Calculated properties

an extra Sn atom in amorphous W2N, relaxed from the largest voids, mean over sites by r2SCAN (remark: this method missed its lab check; a learned potential made the glass; an estimate, as the glass settled further at some sites; a lower path may be missing; the glass settled further at some sites; single hops understate the barrier to diffusion) => solution energy at the easiest hop's saddle (against bulk Sn) 4.19 eV